DFT results

[DFT (r2SCAN)] MgAgZn2 [I4/mmm], Ga incorporated on the Zn sublattice, site fraction 1/16 (remark: doubtful: the k-mesh, or the interpolation on it, may be too coarse): cell length a = 4.050 Å, c = 7.855 Å
[DFT (r2SCAN)] YCoSi [P4/nmm], Hf incorporated on the Y sublattice, site fraction 1/8: energy of substitution = 0.3 eV
[v2-sregTM] MgMn2Zn3Se6 [P-62m]: theoretical bandgap = 0.0 eV
[hybrid DFT (HSE06)] KBa2BiO [C2/m]: volume per atom = 31 Å³ per atom
[DFT (PBEsol)] Ti5Mo [P-1]: theoretical bandgap = 0.0 eV
[hybrid DFT (HSE06)] Mn5Ni [P-62m]: theoretical bandgap = 0.0 eV
[TASK] ordered Ge0.25Si0.75 [P31m]: theoretical widest DOS gap near the Fermi level EF = 0.935 eV, theoretical gap between the highest occupied and lowest unoccupied levels = 0.935 eV
[DFT (r2SCAN)] Zr2AlSi2 [P-1], Ga substituting for Al, 1 in 6: cell length a = 5.237 Å, lattice parameter b = 5.325 Å, c = 7.251 Å, average distance from the dopant site to its 4 nearest neighbors = 2.564 Å, ΔV_atom/V_atom = -0.036 %
[BEEF-vdW] Sc3Rh2Ag(110) surface [P4/mmm], 9.0 Å thick: theoretical bandgap = 0.0 eV
[DFT (PBEsol)] Ti4Fe5Al [P4/mmm]: lowest optical phonon frequency at Γ (imaginary shown as negative) = 78.30 cm⁻¹
[AM05] Ca5Zn3 [Fmmm], Ag incorporated on the Zn sublattice (site 2 of 3), site fraction 1/12 (remark: doubtful: it includes the strain energy of another functional's geometry): energy of substitution = -0.2 eV
[optB88-vdW] HfZrBi [I4mm], neutral Zr vacancy, 27-atom cell, from the pure elements (remark: doubtful: it includes the strain energy of another functional's geometry): ΔEf = 1.7 eV
[hybrid DFT (HSE06)] YPd6Zn5, (010)-oriented film, ~12 Å thick ({110} of the parent tetragonal lattice), outermost Pd replaced by Ni: electron work function = 4.1 eV
[DFT (PBEsol)] Ba2SrSnO [P4/mmm]: shear modulus (VRH average) = 29.88 GPa, polycrystalline Young's modulus (Hill) = 72.83 GPa, frequency of the highest optical mode at Γ in the computed cell = 214.0 cm⁻¹, Poisson's ratio (Hill) = 0.219, polycrystalline longitudinal sound velocity = 3.890 km/s, polycrystalline transverse sound velocity = 2.334 km/s
[SOGGA] La2Ta2O5Se2 [I4/mmm]: theoretical bandgap = 0.0 eV
[r2SCAN+D3(BJ)] TiVO4 [C2221], (110) surface, 9.2 Å film: net spin moment = 0.2 μB/atom
[r2SCAN+D4] BeCN2(110) surface [I-42d], 10.9 Å thick (remark: doubtful: it includes the strain energy of another functional's geometry): specific surface energy = 0.4 J/m2
[DFT (PBEsol)] Ti4Ni4Ge3Si [Pm]: DOS near EF (about ±0.4 eV) = 0.538 states/eV per atom
[WC] InGa3Sb4 [Pmm2] (remark: doubtful: the k-points may have missed a band edge, or a crossing of bands): theoretical gap between the highest occupied and lowest unoccupied levels = 0.037 eV
[MVS] Sr2SnO4 [P4_2/ncm], K incorporated on the Sr sublattice, site fraction 1/8: total spin moment ms of the cell = 1.038 Bohr magnetons, highest spin moment of any atom = 0.150 Bohr magnetons
[MGGAC] InAl4Sb5 [I-4m2], (100) surface, 8.8 Å film: electron affinity = 4.1 eV
[MACE-MPA-0 (machine-learned potential)] Pb3PdO4 [I4/mmm]: volume per atom = 17 Å³ per atom
[mBEEF] AuCu5(010) surface [Cmmm], 11.0 Å thick: electron work function = 4.5 eV
[DFT (PBEsol)] Co5WSi4 [P4/mmm]: cell length a = 2.688 Å, c = 15.01 Å, density = 9.051 g/cm³, average distance from each atom to its closest neighbor = 2.383 Å, mean W–neighbor distance (12 nearest neighbors) = 2.669 Å